PBE+D3(BJ) run on Ga2TeSe (space group R3m, no. 160), +1.5% [1-100] uniaxial strain (remark: without LO-TO splitting) finished: maximum zone-center phonon frequency (no LO-TO splitting) = 284 1/cm
DFT (PBEsol) run on MgLi2 (space group Fd-3m) finished: heat of formation = 0.00 eV/atom